DFT results

Within HSE06 ΔSCF on r²SCAN+rVV10 geometries, a Sn atom (in C4H13N2Sn; bonded to H and 2 N, and to O of the surface) of the adsorbed product of the step O-Sn(NMe2)3* → O-SnH(NMe2)2* + MeN=CH2 (earlier: Sn(NMe2)4 binds at O-H and loses NMe2 as HNMe2) on OH-terminated α-cristobalite SiO₂(101) bearing 4.9 single Si–OH groups per square nanometer (surface concentration Γ = 0.61 nm⁻²) (remark: not checked against measurements; the product may have lower forms) is found to have a core-level Sn 3d5/2 binding-energy shift (relative to Sn bonded to 4 N in gaseous Sn(NMe2)4) of 1.64 eV. A surface Sn atom (bonded to 5 O, and to O of the adsorbate; 1.4 Å below the adsorbate-free surface's top heavy atom) beside the adsorbed product of the step MoO2Cl2 → MoO2Cl* + Cl* on bare rutile SnO2(110) (coverage 0.78 per nm²) was studied in HSE06 ΔSCF on r²SCAN+rVV10 geometries (remark: its lab check passed, but had no case like this; the product may have lower forms), where its Sn 3d5/2 core-level shift with respect to the substrate line equals 0.46 eV. Within PBEsol ΔSCF on r²SCAN+rVV10 geometries, a Sn atom (in Cl2Sn; bonded to 2 Cl, and to Si of the surface) of reacted SnCl4 (split into Cl2Sn (on Si) and 2 × Cl (on Si)) on clean (100) surface of silicon with p(2×2) ordering of buckled dimers (surface concentration Γ = 0.85 nm⁻²) (remark: not checked against measurements; other products may be lower; less sure, as electrons probably drifted into a level that the hole pulls down) is found to have a Sn 3d5/2 binding energy shift relative to Sn bonded to 4 Cl in gas-phase SnCl₄ of -3.19 eV. A Sn atom (bonded to 4 N) of gaseous tetrakis(ethylmethylamido)tin (Sn(NEtMe)4) (isolated molecular species) was studied in PBEsol ΔSCF on r²SCAN+rVV10 geometries, where its core-level Sn 3d5/2 binding-energy shift (relative to Sn bonded to 4 C in gaseous SnMe4) equals 0.06 eV.